First-principles data

PBEsol gives tetragonal CaMg₂Cu₄ in I4/mcm, No. 140 (remark: without LO-TO splitting) an ω_max(Γ) of 300 cm⁻¹.
LDA predicts that rhombohedral Bi₂AsSe (101̄0) in R3̄m, No. 166 (10.6 Å thin film) has a N(E) within ~0.2 eV of EF of 0.290 states/eV per atom.
PBEsol predicts that a neutral native Na interstitial in trigonal Na₂TiF₆ in P3̄1m, No. 162 (27-atom cell, μi = μi(pure element)) has an E_f of -0.87 eV.
r2SCAN predicts that monoclinic SrCaCo₄Ga₃B in C2, No. 5 has a ρ_calc of 5.880 g/cm³, a mean nearest-neighbour distance of 2.278 Å, a lattice constant a of 5.740 Å, a b lattice parameter of 9.651 Å, a unit-cell parameter c of 6.514 Å and an angle β between the conventional lattice vectors a and c of 114.1 degrees.
HSE06 predicts that tetragonal La₅Ag₄Cu (101) in P4/mmm, No. 123 (3.6 Å thin film) has a N(E) within ~0.2 eV of EF of 1.023 states/eV per atom.
HSE12s+SOC gives tetragonal SrCa₂Au (110) in P4mm, No. 99 (10.6 Å thin film) an E_vac − EF of 2.75 eV.
LAK predicts that monoclinic RbKGe₂H₆ in Pm, No. 6 has a ΔE_mix vs. P21/m KGeH₃ and P21/m RbGeH₃ of 2.246 meV/atom.
r²SCAN+D3(BJ) gives a neutral Au-on-Sn antisite defect in cubic AuCu₄Sn in F4̄3m, No. 216 (24-atom cell, μi = μi(pure element)) (remark: doubtful) an E_f of 0.05 eV.
MN15-L predicts that Ag on the Pt site (site 1 of 3) in rhombohedral Na₃Pt₁₀Si₅ in R32, No. 155 (1-in-20 replacement) has a N(E) within ~0.4 eV of EF of 0.285 states/eV per atom.
r2SCAN predicts that Se on the S site in trigonal RbTlS in P3m1, No. 156 (1-in-9 replacement) has a ΔE_sub of -0.07 eV.
PBEsol predicts that MgPt2Zn2Ga2 in R-3m has a frequency of the lowest Γ-point optical mode (negative values denote imaginary frequencies) of 54.33 cm⁻¹.
PBEsol predicts that the (110) surface of MgLa2N2 in I4/mmm (10.6 Å film) has an E_vac − EF of 2.36 eV.
r2SCAN gives a (10-10) film of Ca₃IrAl₃Si₂ (film thickness ~12 Å, plane indexed on the ordered lattice, Ba replacing the outermost Ca atoms) an E_vac − EF of 2.09 eV.
r2SCAN gives the (001) surface of BaSiF6 in Fm-3m (12.8 Å film) an EA of 1.37 eV.
HSE06 predicts that tetragonal Co₂PtNi (100) in I4/mmm, No. 139 (7.2 Å thin film) has a N(E) within ~0.2 eV of EF of 0.268 states/eV per atom, a spin polarization near the Fermi level of -24.80 % and a largest local magnetic moment (spin contribution) of 2.306 Bohr magnetons.
PBEsol predicts that tetragonal SrMnNiGe₂ in I4̄m2, No. 119 has an elastic stiffness c13 of 54.37 GPa, an elastic stiffness c33 of 113.1 GPa, an elastic stiffness c44 of 50.90 GPa, a largest local magnetic moment (spin contribution) of 2.788 Bohr magnetons, a Poisson's ratio (Hill) of 0.254 and a longitudinal wave velocity of the polycrystalline aggregate of 4.524 km s⁻¹.
PET-OMat-S (machine-learned potential) gives orthorhombic TaTiCo₆ in Cmmm, No. 65 an average volume per atom of 11.9 A^3/atom.
PET-OMAD-S (machine-learned potential) predicts that the (101) surface of CaCl2 in P42/mnm (13.9 Å film) (remark: doubtful: the cells may differ in a second way, such as a distortion that only some of them made, so their differences needn't come from the stated change) has a surface energy σ of 0.30 J/m^2.
r2SCAN gives monoclinic Ti₆RhNi₅ (100) in C2/m, No. 12 (12.7 Å thin film) (remark: doubtful: it includes the strain energy of another functional's geometry) a surface energy σ of 1.99 J/m^2.
HSE06 gives monoclinic MoInO₄ (001) in P2₁/c, No. 14 (3.6 Å thin film) an EA of 3.95 eV.
PBEsol gives a neutral Ge-on-Sn antisite defect in monoclinic SnGe₅Si₂ in Pm, No. 6 (32-atom cell, μi = μi(pure element)) an E_f of -0.32 eV.
optB88-vdW gives a neutral native Pt interstitial in rhombohedral La₆IrCoPt₂ in R3, No. 146 (supercell of 30 atoms) a N(E) within ~0.4 eV of EF of 0.775 states/eV per atom.
SevenNet-0 (machine-learned potential) predicts that Zr on the La site (9-fold site) in orthorhombic La₄NiGa₃ in Pmm2, No. 25 (1-in-16 replacement) (remark: doubtful: it relaxed to a cell whose proportions differ from the given one's by over 8%) has a ΔE_sub of 0.49 eV.
N12 gives rhombohedral CoNi (101̄1) in R3̄m, No. 166 (8.5 Å thin film) (remark: doubtful: it includes the strain energy of another functional's geometry) a surface energy σ of 2.53 J/m^2.